Relaxed structures from a DFT study of interstitial H in amorphous In2O3 (in cells of 150 atoms)

They can include metastable forms and reference structures, such as a clean host or a free molecule. Learned potentials proposed many of the starting structures, and made any amorphous part.

A periodic cell (60 In and 90 O atoms), relaxed in r2SCAN:
150
Lattice="12.4864 0 0 0 12.4864 0 0 0 12.4864" pbc="T T T"
O 7.663 0.982 0.035
O 1.748 10.757 0.19
In 8.244 3.116 0.292
In 11.095 4.79 0.335
O 6.217 3.926 0.368
In 2.583 0.266 0.546
O 8.979 5.15 0.45
O 4.696 12.385 0.615
O 3.209 4.632 0.736
In 2.672 6.628 0.732
In 11.862 1.71 0.901
O 11.179 6.841 0.902
O 6.663 7.14 0.912
O 1.275 8.127 1.079
In 5.04 2.212 1.244
In 8.859 7.105 1.263
O 9.82 12.287 1.255
O 12.311 3.732 1.609
O 3.938 9.819 1.692
In 10.703 10.446 1.751
In 5.955 5.401 1.939
In 5.611 8.656 1.909
O 2.996 1.918 2.018
O 9.167 8.997 1.985
O 6.934 11.15 2.104
O 4.315 6.845 2.177
In 7.998 0.61 2.301
O 8.284 2.776 2.314
In 1.837 9.917 2.281
O 12.262 0.632 2.559
In 2.813 3.957 2.619
O 2.542 11.899 2.595
In 12.436 7.325 2.675
O 12.269 9.514 2.742
In 4.779 11.701 2.708
O 5.904 1.131 2.82
O 4.963 3.792 2.844
O 1.621 5.842 2.863
O 7.771 5.822 3.003
O 10.779 5.79 3.344
In 1.602 0.99 3.631
In 8.352 9.987 3.618
In 12.318 4.342 3.704
O 6.611 8.635 3.741
In 9.02 4.174 3.773
O 10.301 11.081 3.789
O 2.403 8.703 3.898
O 1.606 3.202 4.096
In 3.325 6.891 4.085
In 10.768 0.696 4.177
O 8.706 0.753 4.232
O 10.727 3.006 4.329
In 6.05 2.585 4.354
O 4.552 11.042 4.67
O 12.401 7.721 4.796
O 5.167 6.255 4.89
In 7.159 6.756 4.86
In 11.626 9.79 4.885
O 9.667 8.64 4.992
O 0.02 1.174 5.18
O 7.734 3.385 5.221
O 0.831 10.995 5.192
In 10.601 6.702 5.336
O 2.808 0.997 5.437
O 7.683 10.78 5.409
O 4.704 3.473 5.645
O 8.841 5.691 5.628
In 5.859 9.637 5.564
O 2.555 5.791 5.713
O 12.111 4.978 5.779
In 2.338 9.652 5.752
O 6.073 1.05 5.877
In 2.645 3.116 5.946
In 8.104 0.659 6.249
O 4.121 8.606 6.213
In 11.487 2.884 6.407
In 4.462 12.285 6.403
O 7.178 8.142 6.485
In 1.144 0.178 6.595
In 0.863 6.642 6.589
O 10.265 1.031 6.681
In 8.911 9.639 6.737
In 4.418 5.701 6.817
O 10.969 10.307 6.963
O 0.968 2.591 7.177
In 8.302 4.3 7.178
O 2.711 11.228 7.203
O 11.294 7.266 7.31
O 1.294 8.626 7.324
In 5.399 2.713 7.487
O 6.426 5.365 7.476
O 5.598 10.645 7.527
O 7.587 2.335 7.742
O 3.448 4.019 7.727
O 8.428 11.72 7.86
O 4.194 1.062 8.004
O 10.354 3.869 7.966
In 10.525 12.104 8.247
In 4.429 8.958 8.273
In 7.258 7.173 8.361
In 11.985 9.048 8.423
O 3.863 6.977 8.476
O 0.872 5.804 8.648
O 0.379 12.329 8.576
O 8.604 9.03 8.717
In 1.608 3.84 8.756
O 8.865 5.917 8.751
In 11.086 5.908 8.858
In 7.05 10.69 9.124
In 2.143 10.956 9.152
O 6.173 8.631 9.467
O 5.662 2.72 9.608
In 7.474 1.62 9.714
O 10.941 10.639 9.737
O 9.57 1.021 9.81
O 2.439 2.355 9.902
O 12.397 3.017 9.939
O 3.812 10.045 9.93
In 10.355 3.025 10.028
In 2.55 6.659 9.999
O 11.211 7.792 10.05
In 4.215 1.091 10.064
O 0.98 9.445 10.079
O 6.182 12.417 10.218
In 0.752 1.166 10.266
O 3.342 4.807 10.491
O 6.471 5.916 10.503
O 8.274 3.411 10.638
In 9.588 9.185 10.623
O 2.51 12.356 10.705
O 10.672 5.07 10.756
In 8.554 5.617 10.835
In 5.292 4.247 10.931
O 8.298 10.89 11.12
In 0.013 10.798 11.341
In 6.153 7.773 11.399
O 11.751 0.211 11.628
O 1.217 6.255 11.57
O 8.498 7.66 11.557
In 9.573 0.055 11.686
O 3.807 7.641 11.66
O 4.234 2.306 11.845
In 2.396 3.416 11.772
In 12.319 7.77 11.873
In 3.592 9.754 11.985
O 10.35 2.636 12.301
O 5.759 9.633 12.296
O 11.136 9.586 12.323
In 6.555 11.583 12.308
O 1.236 1.777 12.374
